Pt2Co3Cu3 in C222 / GGA-PBEsol / Voigt-Reuss-Hill Poisson ratio ν_VRH: 0.335 / longitudinal sound velocity vl (polycrystalline): 4.944 km/s / shear sound speed (polycrystalline): 2.466 km/s / elastic-constant Debye temperature TD: 359.1 K
Al1 Ir4 La2 Sn3 in P-4m2, Ge_Al, sublattice concentration 1/4 / GGA-PBEsol / energy of substitution: 0.22 eV
Mn1 Ni6 Zn1 in P-6m2, V_Ni^× (site 2 of 2), 24-atom supercell, elemental reference states / r²SCAN / formation enthalpy: 1.49 eV
F3 H1 Mg1 Rb2 in Immm / HISS+SOC / calculated minimum vertical band gap: 7.253 eV / hole effective mass (harmonic mean over directions): 2.325 m_e
Ca4 O16 Pb1 Y7 in C2/m, distant dopant pair / HSE / calculated maximum bandgap in the neighbourhood of the Fermi energy: 2.707 eV / calculated HOMO-LUMO gap: 2.707 eV / pair association energy (negative favors association): -0.856 eV
(100) Sb1 Si1 V1 surface in P4/nmm, 3.5 Å thick film / HSE / largest single-site spin moment (m_max): 2.098 μB
K1 Na2 Se4 V1, (100)-cut slab, slab thickness of about 11 Å, surface indexed in the ordered cell / MS1 / ionization potential (IP): 5.75 eV
As1 Ga2 In1 Sb2 in P3m1 / r²SCAN / near-Fermi-level density of states (DOS, window half-width ≈ 0.4 eV): 0.064 states/eV per atom
Ag5 Mg4 Zn1, (110)-cut slab, about 9 Å thick, with aluminum in place of the outermost magnesium / optB88-vdW / work function: 4.47 eV
SrCa2Au in Pnma, (010) surface, 9.9 Å film / r²SCAN / avg. NN distance rNN: 3.054 Å / distance between the top and bottom atomic planes of the slab: 8.443 Å / min. internuclear distance: 3.002 Å
open-framework Si (Si24), Be_Si (site 2 of 3), doped with 1.67% beryllium / GGA-PBEsol (remark: doubtful) / total spin moment ms of the cell: 0.245 μB / largest single-site spin moment (m_max): 0.023 μB
In1 K2 Na1 Sb2 in Cmce, V_Sb^× (9-fold site), 24 atoms per supercell / DD-RSH-CAM (remark: doubtful) / calculated maximum bandgap in the neighbourhood of the Fermi energy: 0.589 eV / calculated HOMO-LUMO gap: 0.589 eV
(100) Pd1 Si3 Sr1 surface in I4mm, 4.3 Å thick film / GGA-PBEsol / calculated band gap Eg: 0.00 eV
(010) Bi1 Ga2 In6 surface in C2/m, 9.4 Å thick film / HSE (remark: doubtful: it includes the strain energy of another functional's geometry) / surface energy: 0.35 J m-2
Mn1 O6 Sc2 Ti1 in R3, Bi_Ti, sublattice concentration 1/4 / r²SCAN / unit-cell edge length a: 5.302 Å / lattice parameter c: 14.23 Å / ⟨d⟩ from the doped site to its 6 NNs: 2.311 Å / atomic volume change ΔΩ/Ω0: 2.780 %
As4 Hf2 Pd4 Ti1 in P1, Sc_Hf (15-fold site), sublattice concentration 1/6 / MS0 (remark: doubtful: it includes the strain energy of another functional's geometry) / energy of substitution: -0.58 eV
Bi3 Pd8 Sb1 Sr4 in Fmm2 / PET-OMat-S (machine-learned potential) / bulk modulus K: 38 GPa
Nb3 Si2 in P4/mbm, Ag_Si, sublattice concentration 1/12 / vdW-DF3-opt1 (remark: doubtful: it includes the strain energy of another functional's geometry) / energy of substitution: 2.12 eV
C6 Hf8 Nb1 in C2/m / HSE03 / near-Fermi-level density of states (DOS, window half-width ≈ 0.4 eV): 0.407 states/eV per atom
Mn3 Rh1, (111)-cut slab, about 8 Å thick, with iron in place of the outermost manganese / GGA-PBEsol (remark: doubtful) / work function: 5.07 eV
Lu1 Mo1 O4 in C2/c, Zr_Lu, sublattice concentration 1/4 / r²SCAN / near-Fermi-level density of states (DOS, window half-width ≈ 0.4 eV): 0.160 states/eV per atom / spin polarization ratio near the Fermi energy: 95.31 % / total spin moment ms of the cell: 5 μB / largest single-site spin moment (m_max): 0.675 μB
Mg3 Sc1 Zn8 in P3m1, Mg_Zn^× (site 2 of 4), 36 atoms per supercell / DFT-LDA / near-Fermi-level density of states (DOS, window half-width ≈ 0.4 eV): 0.372 states/eV per atom
Ge4 Nb1 Ni3 Ti4 in Pm / vdW-DF-cx / near-Fermi-level density of states (DOS, window half-width ≈ 0.4 eV): 0.724 states/eV per atom
(110) Ca1 Sr4 Te5 surface in I4/mmm, 13.1 Å thick film / r²SCAN / surface energy: 0.32 J m-2
La2Pd4AuAl3 in P-4m2 / GGA-PBEsol / near-Fermi-level density of states (DOS, window half-width ≈ 0.4 eV): 0.604 states/eV per atom
Al1 Co2 Si2 in P-3m1 / v2-sregTM / near-Fermi-level density of states (DOS, window half-width ≈ 0.2 eV): 0.296 states/eV per atom
Au2 Cs3 K1 P2 in Pm, V_P^× (site 1 of 2), 32 atoms per supercell / HSE (remark: doubtful: the moment doesn't fit the electron count, so bands are partly filled on this k-mesh) / calculated maximum bandgap in the neighbourhood of the Fermi energy: 1.099 eV / calculated HOMO-LUMO gap: 0.000 eV / total spin moment ms of the cell: 0.764 μB / largest single-site spin moment (m_max): 0.018 μB
(100) Mo2 Pt5 Rh2 surface in C2/m, 8.2 Å thick film / HSE / calculated band gap Eg: 0.00 eV
(110) Ge4 Mo1 W1 surface in P4/mmm, 4.7 Å thick film / GGA-PBEsol / work function: 4.64 eV
(10-10) Ge1 Ta1 W1 surface in P-62m, 6.1 Å thick film / r²SCAN+SOC / near-Fermi-level density of states (DOS, window half-width ≈ 0.2 eV): 0.627 states/eV per atom
Ga2 In3 N8 Sc3 in Cm, V_In^× (site 2 of 3), 48 atoms per supercell / GGA-PBEsol (remark: doubtful: the moment doesn't fit the electron count, so bands are partly filled on this k-mesh) / calculated maximum bandgap in the neighbourhood of the Fermi energy: 1.254 eV / calculated HOMO-LUMO gap: 0.000 eV
(11-20) Cd2 Se3 Zn1 surface in P3m1, 8.4 Å thick film / GGA-PBEsol / surface energy: 0.32 J m-2